crystal	case	functional	remark	¹⁷O quadrupolar coupling constant C_Q [MHz]	electric field gradient asymmetry parameter
amorphous InGaZnO4 of low density (4.75 g/cm³)	O atom (bonded to 2 In and 1 Ga; 3.57 Å from the defect) at interstitial H (charge -1; as H on metal; nearest metals In at 1.7 Å, Ga at 2.8 Å, Ga at 3.5 Å and Zn at 3.7 Å)	r2SCAN	such values missed their lab check; a learned potential made the glass; usually not the lowest form at this charge	4.67	0.46